excess oxygen atom in a-Ru<sub>80</sub>P<sub>20</sub>, single cell, lowest-energy site, Ru neighbors at 1.97, 2.01, 2.01 and 2.04 Å
functional: DFT (r2SCAN)
remark: a learned potential made the glass
lowest of the three O vibrational frequencies with host atoms fixed: 471 cm-1
partial-Hessian vibrational frequency (only the O atom displaced, middle of three modes): 520 cm-1
highest of the three normal-mode frequencies of oxygen in a rigid host: 588 cm-1